First-principles data

r²SCAN + SOC run on K2InCl5·H2O (Pnma) finished: energy separation of the spin-split valence bands = 0.00 meV, valence-band spin-splitting coefficient α = 0.00 eV Å, spin-orbit-induced spin splitting in the conduction band = 0.00 meV, k-linear conduction-band spin-splitting coefficient = 0.00 eV Å
r²SCAN + SOC run on KSn2Se4 (Cm) finished: energy separation of the spin-split valence bands = 14 meV, spin-orbit-induced spin splitting in the conduction band = 0.00 meV, k-linear conduction-band spin-splitting coefficient = 0.08 eV Å
r²SCAN + SOC run on Cs2CaTe2 (Ibam) finished: energy separation of the spin-split valence bands = 0.00 meV, valence-band spin-splitting coefficient α = 0.00 eV Å, spin-orbit-induced spin splitting in the conduction band = 0.00 meV, k-linear conduction-band spin-splitting coefficient = 0.00 eV Å
r²SCAN + SOC run on Rb2Li2TiS4 (P42/mcm) finished: energy separation of the spin-split valence bands = 0.00 meV, valence-band spin-splitting coefficient α = 0.00 eV Å, spin-orbit-induced spin splitting in the conduction band = 0.00 meV, k-linear conduction-band spin-splitting coefficient = 0.00 eV Å
r²SCAN + SOC run on IrPTe (P21/c) finished: energy separation of the spin-split valence bands = 0.00 meV, valence-band spin-splitting coefficient α = 0.00 eV Å, spin-orbit-induced spin splitting in the conduction band = 0.00 meV, k-linear conduction-band spin-splitting coefficient = 0.00 eV Å
r²SCAN + SOC run on ordered RaSe0.25S0.75 (Cmmm) finished: energy separation of the spin-split valence bands = 0.00 meV, valence-band spin-splitting coefficient α = 0.00 eV Å, spin-orbit-induced spin splitting in the conduction band = 0.00 meV, k-linear conduction-band spin-splitting coefficient = 0.00 eV Å
r²SCAN + SOC run on Li2ZrTeO6 (R3) finished: energy separation of the spin-split valence bands = 2 meV, spin-orbit-induced spin splitting in the conduction band = 0.00 meV
r²SCAN + SOC run on C10H13N3O6 (P1) finished: energy separation of the spin-split valence bands = 1 meV, spin-orbit-induced spin splitting in the conduction band = 0.00 meV
r²SCAN + SOC run on Cu2ZnSiTe3S (Cm) finished: energy separation of the spin-split valence bands = 25 meV, valence-band spin-splitting coefficient α = 0.43 eV Å, spin-orbit-induced spin splitting in the conduction band = 16 meV, k-linear conduction-band spin-splitting coefficient = 0.51 eV Å
r²SCAN + SOC run on Ba3PbBr8 (I4/mmm) finished: energy separation of the spin-split valence bands = 0.00 meV, valence-band spin-splitting coefficient α = 0.00 eV Å, spin-orbit-induced spin splitting in the conduction band = 0.00 meV, k-linear conduction-band spin-splitting coefficient = 0.00 eV Å
r²SCAN + SOC run on C11H14ClNO2 (P21) finished: energy separation of the spin-split valence bands = 1 meV, spin-orbit-induced spin splitting in the conduction band = 0.00 meV
r²SCAN + SOC run on GaSeS (P1) finished: energy separation of the spin-split valence bands = 16 meV, valence-band spin-splitting coefficient α = 0.08 eV Å, spin-orbit-induced spin splitting in the conduction band = 25 meV
r²SCAN + SOC run on C6H6 (Pbca) finished: energy separation of the spin-split valence bands = 0.00 meV, valence-band spin-splitting coefficient α = 0.00 eV Å, spin-orbit-induced spin splitting in the conduction band = 0.00 meV, k-linear conduction-band spin-splitting coefficient = 0.00 eV Å
r²SCAN + SOC run on Ba3SnCl8 (I4/mmm) finished: energy separation of the spin-split valence bands = 0.00 meV, valence-band spin-splitting coefficient α = 0.00 eV Å, spin-orbit-induced spin splitting in the conduction band = 0.00 meV, k-linear conduction-band spin-splitting coefficient = 0.00 eV Å
r²SCAN + SOC run on Cs2RbIF6 (P-1) finished: energy separation of the spin-split valence bands = 0.00 meV, valence-band spin-splitting coefficient α = 0.00 eV Å, spin-orbit-induced spin splitting in the conduction band = 0.00 meV, k-linear conduction-band spin-splitting coefficient = 0.00 eV Å
r²SCAN + SOC run on CsTl2Br2Cl (I4/mmm) finished: energy separation of the spin-split valence bands = 0.00 meV, valence-band spin-splitting coefficient α = 0.00 eV Å, spin-orbit-induced spin splitting in the conduction band = 0.00 meV, k-linear conduction-band spin-splitting coefficient = 0.00 eV Å